{"formula": "S-decorated O vacancy near the interface of amorphous Al2O3 on amorphous InGaZn4O7", "case": "0.2 Å from interface 1 on the amorphous Al2O3 side", "xc": "TASK", "remark": "one site in one model; the glass itself may hold the carrier; the same calculation in HSE06 missed its lab check", "E_t − E_v (+2/0), a-InGaZn4O7 [eV]": 0.42}
{"formula": "dissociative electron attachment to gas-phase MoH2Cl3 yielding MoH2Cl2⁻ + Cl", "xc": "PBE0-D3(BJ)//ωB97X-D3(BJ)", "remark": "not checked against measurements", "minimum energy thermochemically required for the reaction at 0 K [eV]": 0.94}
{"formula": "rutile MgF2", "sg": "P4_2/mnm, #136", "case": "point defect P_Mg, μ_i = μ_i(pure element) for every species", "xc": "r2SCAN with HSE06 band edges", "remark": "not checked against measurements", "defect formation energy at mid-gap [eV]": 7.91, "q minimizing the formation energy E_f(q) at E_F = E_g/2 above the VBM [e]": 1}
{"formula": "alpha-Al2O3", "case": "Ag_i diffusion, path: the lowest for long-range travel, charge +2", "xc": "DFT-PBEsol", "remark": "not checked against measurements", "E_m [eV]": 1.95}